Computed values

RaCuAmS3 (Cmcm)
functional: r2SCAN
ω$_p$: 1.34 eV
RMS Fermi velocity: 1.99 ×10⁵ m/s
product of resistivity and mean free path: 59.0 ×10⁻¹⁶ Ω m²
lowest plasma frequency ω$_p$: 0.41 eV
ħω_p (max): 1.91 eV
figure of merit ρλ along the optimal transport axis: 30.0 ×10⁻¹⁶ Ω m²

MnIn$_2$Cl$_4$ (Pbam)
functional: r²SCAN+U+rVV10
mean Mn Bader volume: 11.3 Å^3
mean In Bader volume: 30.5 Å^3
mean Cl Bader volume: 27.9 Å^3